| formula | system | theory | remark | result |
|---|---|---|---|---|
| Mn_Al, Mn_Ga or Mn_In at the In$_{0.5}$Al$_{0.5}$P/In$_{0.5}$Ga$_{0.5}$P(001) interface | impurity sheet density 1.55×10¹⁴ cm⁻² | r2SCAN meta-GGA | - | energy for In-site substitution in the In$_{0.5}$Ga$_{0.5}$P interior with respect to the main interfacial site 0.10 eV; energy for Ga-site substitution in the In$_{0.5}$Ga$_{0.5}$P interior with respect to the main interfacial site -0.02 eV; E(Ga site, 8th atomic layer of In$_{0.5}$Ga$_{0.5}$P) − E(main interface site) -0.01 eV; energy with respect to the main interfacial site when substituting for indium in the fourth atomic layer of In$_{0.5}$Ga$_{0.5}$P 0.11 eV; energy with respect to the main interfacial site when substituting for gallium in the fourth atomic layer of In$_{0.5}$Ga$_{0.5}$P 0.00 eV; solute energy relative to the main interface site (substituted for Ga, second atomic layer on the In$_{0.5}$Ga$_{0.5}$P side) 0.02 eV |
| Si/Si$_{0.75}$Ge$_{0.25}$(001) heterostructure with Bi replacing an interfacial Ge or Si atom | impurity sheet density 1.66×10¹⁴ cm⁻² | HSE06 hybrid DFT | the alloy is an ordered stand-in | energy for Ge-site substitution in the Si$_{0.75}$Ge$_{0.25}$ interior with respect to the main interfacial site 0.00 eV; energy difference (Ge site in the 3rd atomic plane of Si$_{0.75}$Ge$_{0.25}$ minus main interface site) 0.00 eV; solute energy relative to the main interface site (substituted for Ge, second atomic layer on the Si$_{0.75}$Ge$_{0.25}$ side) 0.00 eV; total energy with the impurity replacing Si in the interior of Si minus that with it at the main interface site 0.03 eV |
| As in place of Si at the interface of MoSi2(110) on Si(001) | 1.12×10¹⁴ per cm² | r2SCAN meta-GGA | an idealized interface; this method failed its lab check | energy for Si-site substitution in the MoSi$_{2}$ interior with respect to the main interfacial site 1.47 eV |
| S replacing Si at the interface between Si(001) and SiO$_{2}$, abrupt interface structure | impurity sheet density 1.69×10¹⁴ cm⁻² | r2SCAN meta-GGA | another sort of site lies lower; energies inside the oxide are probably several eV too high; a lone dopant may differ; an idealized interface; this method failed its lab check | total energy with the impurity replacing Si in the interior of Si minus that with it at the main interface site 1.01 eV; energy at the substitutional site in the sixth Si atomic layer relative to the main interface site 1.05 eV; substitutional impurity energy in the third atomic plane of silicon, referenced to the principal interface site 1.18 eV; relative energy (Si site in the 2nd Si atomic layer vs. main interface site) 0.00 eV; substitutional impurity energy in the first atomic plane of silicon, referenced to the principal interfacial site 4.12 eV; relative defect energy of X_O in the interface, referred to the main interface site -1.30 eV |
| interstitial Cl at the Al$_{0.25}$Ga$_{0.75}$N/GaN(0001) interface | impurity sheet density 2.85×10¹⁴ cm⁻² | r2SCAN meta-GGA | a nearly equal site gives another shift | E(interstitial in GaN bulk) − E(main interface site) 0.07 eV; E$_{rel}$ of the interface interstitial vs. the main interface site 0.00 eV; E(interstitial in Al$_{0.25}$Ga$_{0.75}$N bulk) − E(main interface site) 0.09 eV |
| substitutional Bi impurity (As or P site) at the In$_{0.5}$Ga$_{0.5}$P/GaAs(001) interface | impurity sheet density 1.56×10¹⁴ cm⁻² | HSE06 hybrid DFT | - | energy for As-site substitution in the GaAs interior with respect to the main interfacial site 0.00 eV; energy difference (As site in the 3rd atomic plane of GaAs minus main interface site) 0.00 eV; impurity energy on the As sublattice in the first atomic plane of GaAs, referenced to the principal interfacial site 0.05 eV; energy for P-site substitution in the In$_{0.5}$Ga$_{0.5}$P interior with respect to the main interfacial site 0.14 eV |
| Si→S substitution at the WSi$_{2}$(110)/Si(001) junction interface | impurity sheet density 1.12×10¹⁴ cm⁻² | HSE06 hybrid DFT | an idealized interface; the same calculation in r2SCAN failed its lab check | total energy with the impurity replacing Si in the interior of Si minus that with it at the main interface site 2.42 eV; substitutional impurity energy in the third atomic plane of silicon, referenced to the principal interface site 0.68 eV; substitutional impurity energy in the first atomic plane of silicon, referenced to the principal interfacial site 0.21 eV; impurity energy on the Si sublattice in the first atomic plane of WSi$_{2}$, referenced to the principal interfacial site 0.00 eV; energy for Si-site substitution in the WSi$_{2}$ interior with respect to the main interfacial site 2.68 eV |
| interstitial sodium at the interface of Si$_{0.5}$Ge$_{0.5}$ grown on (001)-oriented germanium | impurity sheet density 1.55×10¹⁴ cm⁻² | HSE06 hybrid DFT | the alloy is an ordered stand-in | ΔE (interstitial in Ge bulk minus main interface site) 0.06 eV; E$_{rel}$ of the interface interstitial vs. the main interface site 0.00 eV; E(interstitial in Si$_{0.5}$Ge$_{0.5}$ bulk) − E(main interface site) 0.02 eV |
| Ge→Sb substitution at the NiGe(101)/Ge(111) junction interface | impurity sheet density 1.79×10¹⁴ cm⁻² | r2SCAN meta-GGA | an idealized interface; this method failed its lab check | total energy with the impurity replacing Ge in the interior of Ge minus that with it at the main interface site 1.25 eV; energy at the substitutional site in the sixth Ge atomic layer relative to the main interface site 1.11 eV; substitutional impurity energy in the third atomic plane of germanium, referenced to the principal interface site 0.88 eV; substitutional impurity energy in the first atomic plane of germanium, referenced to the principal interfacial site 0.54 eV; impurity energy on the Ge sublattice in the first atomic plane of NiGe, referenced to the principal interfacial site 0.00 eV; energy for Ge-site substitution in the NiGe interior with respect to the main interfacial site 0.56 eV |
| Pt segregated on the Ti site at the C49-TiSi$_{2}$(010)/Si(001) contact interface | impurity sheet density 1.69×10¹⁴ cm⁻² | HSE06 hybrid DFT | another sort of site lies lower; the contact is strongly strained; an idealized interface; the same calculation in r2SCAN failed its lab check | substitutional impurity energy in the first atomic plane of silicon, referenced to the principal interfacial site -0.48 eV; relative defect energy of X_Ti in the interface, referred to the main interface site 0.00 eV; substitutional impurity energy on the Ti site in bulk C49-TiSi$_{2}$, relative to the main interface site 2.54 eV |
| interstitial H at the Al$_{0.25}$Ga$_{0.75}$As/GaAs(001) interface | impurity sheet density 1.56×10¹⁴ cm⁻² | HSE06 hybrid DFT | - | E(interstitial in GaAs bulk) − E(main interface site) 0.05 eV; E$_{rel}$ of the interface interstitial vs. the main interface site 0.00 eV; E(interstitial in Al$_{0.25}$Ga$_{0.75}$As bulk) − E(main interface site) 0.00 eV |
| Si→B substitution at the Er$_{3}$Si$_{5}$(0001)/Si(111) junction interface | impurity sheet density 1.3×10¹⁴ cm⁻² | r2SCAN meta-GGA | another sort of site lies lower; an idealized interface; this method failed its lab check | E$_{rel}$ of the interface interstitial vs. the main interface site -0.19 eV; energy for Si-site substitution in the Er$_{3}$Si$_{5}$ interior with respect to the main interfacial site -0.05 eV; E(interstitial in Er$_{3}$Si$_{5}$ bulk) − E(main interface site) 0.10 eV |